DD-PBE0 on HSE06 geometries predicts that the Ag–vacancy complex (Ag$_{Zn}$–V$_{Zn}$) in O1 Zn1 (charge -2, spin 1/2, about Cs symmetry, nucleus: Zn with 4 O at 1.89 to 2.00 Å, 2.96 Å from the atom with the most spin, mean of 2 alike) (remark: the isotropic part lacks core polarization) has a ⁶⁷Zn Fermi contact parameter a of -3.49 MHz and an axial hyperfine parameter b(⁶⁷Zn) (where A∥ = a + 2b) of 0.42 MHz.